Computed values

1. cubic AlCuRuIr (space group F-43m): DFT-PBEsol volume per atom 12.9 Å^3/atom
2. orthorhombic NiGe (space group Pnma), uniaxial strain ∥ [001]: -2%: PET-OMAD-S (machine-learned potential) E_strain 1.737 meV per atom, stress along the uniaxial loading direction (positive for tension) -2.062 GPa
3. hexagonal NbLiTe2 (space group P6_3/mmc): PET-OMat-S (machine-learned potential) K_0 49 GPa
4. BiSbSTeSe (space group Cm), +2% biaxial strain in the (100) plane, other dimensions held: HLE16 theoretical bandgap 0.77 eV
5. orthorhombic NbMo3 (space group Cmcm), lattice parameters set to Ta3Nb values: DFT-PBEsol resistivity ρ at 300 K 6.8 μΩ cm
6. tetragonal Sc2CuAgSe4 (space group I-42m), uniaxial strain ∥ [001]: -0.75%: DFT-r2SCAN static k value 10.0
7. tetragonal ZnCd4SeTe4 (space group I-4m2): DFT-PBEsol K_0 45 GPa
8. CsNdS2 (space group R-3m): DFT-r2SCAN maximum spin magnetic moment on a single atom 3.012 μB
9. rhombohedral ZnK2Cs2P2 (space group R-3m): DFT-PBEsol volume per atom 37.2 Å^3/atom
10. monoclinic Al2Ag2Mg (space group C2/m), pressure: 4.5 GPa: DFT-HSE06 (remark: without LO-TO splitting) highest-frequency Γ mode without LO–TO splitting 349 cm^-1
11. tetragonal Al4PSb3 (space group I-42m), lattice parameters set to Al4AsSb3 values: DFT-PBEsol lowest Γ-point phonon frequency excluding acoustic modes (imaginary reported as negative) 74.08 cm^-1
12. trigonal Al3NiPtRh (space group P3m1), -4.5% biaxial strain parallel to (0001): DFT-PBEsol product of resistivity and electron mean free path along the c direction 8.301 10⁻¹⁶ Ω m², E_strain 64.88 meV per atom, mean biaxial stress (tension positive) -17.61 GPa